- In$_3$GaN$_4$ (Pm): GFN1-xTB (tight binding) energy relative to the Cm order with 42% unlike pairs -4.079 meV/atom